We ran DFT (r2SCAN) on Ho2ScIr2Si3 (space group Cmcm) and found that its shear modulus G is 78 GPa and its elastic modulus (E) is 197 GPa.
We ran DFT-PBEsol on NaGaSi (space group P63/mmc) and found that its shear modulus G is 27 GPa and its elastic modulus (E) is 65 GPa.
We ran DFT (r2SCAN) on YSn2O3Cl (space group P4/nmm, No. 129) and found that its shear modulus G is 33 GPa and its elastic modulus (E) is 79 GPa.
We ran DFT (r2SCAN) on TaW2C3 (space group P-62m) and found that its shear modulus G is 239 GPa and its elastic modulus (E) is 589 GPa.